Calculated properties

r2SCAN gives potassium tetrafluorogallate [No. 119] a formation energy from the elements of -2.89 eV/atom.
HSE06@PBE predicts that MgCd2STe2 [No. 44] (+1% (100) biaxial strain) has a computed min. direct gap of 1.448 eV.
LDA gives the Pd-Sn compound Pd3Sn [No. 187] a cell length a of 3.004 Å, a c-axis lattice parameter of 8.287 Å, a density ρ of 11.23 g/cm³, an average nearest-neighbor distance ⟨d_NN⟩ of 2.685 Å, a minimum distance from Pd to its nearest neighbors of 2.667 Å and a maximum first-shell bond length around palladium of 3.004 Å.
revTPSS predicts that ReO3-type tungstic oxide (+2% (110) biaxial strain) (remark: without LO-TO splitting) has a highest optical phonon frequency at Γ of 580 cm-1.
SevenNet-0 (machine-learned potential) gives Nb4CN3 [No. 164] an isotropic shear modulus μ (Hill approximation) of 93.76 GPa, an isotropic Young's modulus in the Voigt–Reuss–Hill (VRH) scheme of 253.5 GPa, a C11 of 380.9 GPa, a C12 of 203.2 GPa, a C13 of 235.6 GPa and a C33 of 480.4 GPa.
PET-OMat-S (machine-learned potential) predicts that Zr3Si3N8 [R3] has a lowest optical-branch frequency at the BZ center (negative for an imaginary mode) of 108.0 cm-1.
SevenNet-0 (machine-learned potential) gives the rubidium strontium tin bromide Rb2SrSnBr6 [No. 14] a V/N of 39.4 Å³ per atom.
PBE gives CrTiN2 [P4/mmm] (on the lattice of CrZrN2) an average nearest-neighbor distance ⟨d_NN⟩ of 2.203 Å and an average nearest-neighbor distance at the 6-coordinate Ti site of 2.217 Å.
revTPSS gives Sr2TiNbO6 [P4/mmm] (+1.5% biaxial strain in the (001) plane) a density of electronic states g(E) within roughly 0.2 eV on either side of the Fermi level of 0.220 states/eV per atom.
PBE gives BaCaZr2O6 [P4/mmm] a cell length a of 4.176 Å, a c-axis lattice parameter of 8.348 Å, a density ρ of 5.200 g/cm³, an average nearest-neighbor distance ⟨d_NN⟩ of 2.244 Å, a minimum distance from Zr to its nearest neighbors of 2.038 Å and a maximum first-shell bond length around zirconium of 2.135 Å.
revPBE+D3(BJ) predicts that RbNaO8I2 [No. 166] has a hole conductivity effective mass (directional harmonic mean) of 3.183 mₑ.
r2SCAN gives RuAl2Co [Fm-3m] (at 15 GPa) a density of electronic states g(E) within roughly 0.2 eV on either side of the Fermi level of 0.342 states/eV per atom and a Fermi velocity averaged over the Fermi surface of 6.555 10⁵ m/s.
PET-MAD-S 1.6 (machine-learned potential) predicts that the yttrium gallium aluminum nitride YGaAl2N4 [No. 156] (in the unit cell of InGaAl2N4) (remark: without LO-TO splitting) has a highest optical phonon frequency at Γ of 854 cm-1.
PET-OMAD-S+D3(BJ) (machine-learned potential) predicts that GeSn5N8 [No. 6] has a formation energy from the elements of 0.08 eV/atom.
PBE+U gives the strontium iron vanadium oxide Sr2FeVO6 [No. 87] a magnetic moment of 0.00 Bohr magnetons per atom.
PBE predicts that the iridium cobalt silicide IrCoSi2 [No. 4] has a cell length a of 4.600 Å, a length of lattice vector b of 4.633 Å, a c-axis lattice parameter of 4.625 Å, a density ρ of 10.36 g/cm³, an average nearest-neighbor distance ⟨d_NN⟩ of 2.374 Å and a conventional-cell β of 90.09 deg.
PBEsol gives Hg8S5Se3 [P3m1] (+1.6% uniaxial strain along [0001], other dimensions held) an elastic strain energy of 1.817 meV per atom and a uniaxial normal stress (compression negative) of 1.408 GPa.
PBEsol predicts that In3Al3N2As4 [P3m1] has a cell length a of 3.856 Å, a c-axis lattice parameter of 19.43 Å, a density ρ of 4.999 g/cm³, an average nearest-neighbor distance ⟨d_NN⟩ of 2.285 Å, a minimum distance from Al to its nearest neighbors of 1.881 Å and a maximum first-shell bond length around aluminum of 2.460 Å.
PBE predicts that AgCdInSb2 [Cmc21] has a density of electronic states g(E) within roughly 0.2 eV on either side of the Fermi level of 0.371 states/eV per atom.
WC predicts that the Pt-Ni-Al compound PtNiAl3 [No. 156] (P = 16 GPa) has a density of electronic states g(E) within roughly 0.2 eV on either side of the Fermi level of 0.195 states/eV per atom.
PBE gives Sb2VFeO6 [No. 146] (remark: not the ground state; doubtful: it includes the strain energy of another functional's geometry) a formation energy from the elements of -1.52 eV/atom.
PET-MAD-S 1.6 (machine-learned potential) predicts that sodium bismuth disulfide [No. 166] (-0.8% (0001) biaxial strain) has a V/N of 23.8 Å³ per atom.
r2SCAN+rVV10 gives the zirconium niobium carbide ZrNbC2 [No. 166] (in the unit cell of TiNbC2) a density of electronic states g(E) within roughly 0.2 eV on either side of the Fermi level of 0.265 states/eV per atom and a Fermi velocity averaged over the Fermi surface of 7.260 10⁵ m/s.
MACE-MPA-0 (machine-learned potential) gives Ti8Si5Ge3 [No. 6] a lowest optical-branch frequency at the BZ center (negative for an imaginary mode) of 83.19 cm-1.
PBEsol gives a freestanding sheet of vanadium(IV) selenide (uniaxial Δa/a_0 = +1.5%, with a the shortest lattice vector) (remark: doubtful) a magnetic moment of 0.22 Bohr magnetons per atom.
PBE+D3(BJ) predicts that Al4PAs3 [I-42m] has a conduction-band effective mass of 0.31 mₑ.
PET-MAD-S 1.6+D3(BJ) (machine-learned potential) gives trigonal Se [P3221] (remark: doubtful: it relaxed to a cell whose proportions differ from the given one's by over 8%; without LO-TO splitting) a highest optical phonon frequency at Γ of 221 cm-1. When it is measured, the highest zone-centre phonon is 237 cm⁻¹ (trigonal, A1 Raman).
PBE+U predicts that the cesium copper manganese oxide Cs2Cu3MnO4 [No. 72] has a V/N of 17.5 Å³ per atom.
PBE+D3(BJ) predicts that the cobalt nickel oxide CoNiO4 [No. 166] (uniaxially strained by -4.5% along [11-20]) has a density of electronic states g(E) within roughly 0.2 eV on either side of the Fermi level of 0.372 states/eV per atom, a spin polarisation of the electronic states near the Fermi level of -78.21 %, a maximum spin magnetic moment on a single atom of 0.754 μ_B, an elastic strain energy of 18.66 meV per atom and a uniaxial normal stress (compression negative) of -12.69 GPa.
MACE-MPA-0 (machine-learned potential) gives the scandium indium nitride Sc3In2N5 [No. 71] a bulk modulus B of 166 GPa.
PBEsol predicts that Hg2AsI [No. 156] has a V/N of 28.9 Å³ per atom.
PBEsol gives 4H-SiC [P63mc] (+1% biaxial strain in the (11-20) plane) a lowest optical-branch frequency at the BZ center (negative for an imaginary mode) of 187.5 cm-1, a one-third of the trace of the high-frequency dielectric tensor of 7.259 and a long-wavelength index of refraction (isotropic average) of 2.694. Experimentally, unstrained SiC (4H, P63mc) has an electronic permittivity of 6.78 (along c) and a refractive index of 2.7 (298 K).